Simulation summary

compound	space group	method	strongest infrared line [cm-1]	strongest infrared line's intensity [km/mol]	total infrared intensity [km/mol]	highest polar longitudinal frequency [cm-1]
Cs2PSe5	P-1, No. 2	r²SCAN+rVV10 and r²SCAN	463	311	956	483